{"compound": "CaHf3N4", "space_group": "P6_3/mmc", "system": "neutral Ca-site vacancy (VCa), 48-atom cell, from the pure elements", "method": "MS-B86bl", "remark": "doubtful: it includes the strain energy of another functional's geometry", "ΔE_f [eV]": 1.38}
{"compound": "Ti3Co2Al3", "space_group": "P-62m", "system": "neutral Ti on the Co site (TiCo), 24-atom cell, from the pure elements", "method": "r²SCAN+rVV10", "remark": "doubtful: it includes the strain energy of another functional's geometry", "ΔE_f [eV]": 2.28}